First-principles data

At the HSE06 level, MnGdLiO3 (No. 63) shows a calculated Eg (direct) of 1.68 eV.